{"formula": "MoSi2", "sg": "I4/mmm, no. 139", "case": "0.2 at.% excess Mo", "xc": "r2SCAN + dilute-defect thermodynamics", "remark": "this method missed its lab check on diffusion in compounds; a lower path may exist; uses lower magnetic states in which it wasn't relaxed; may not be converged with the cell's size", "total effective activation energy (vacancy formation plus migration) for diffusion perpendicular to the c axis by Mo vacancies at 300 °C [eV]": 11.10, "effective activation energy for divacancy-mediated diffusion in the basal plane at 300 °C (formation + migration) [eV]": 9.53}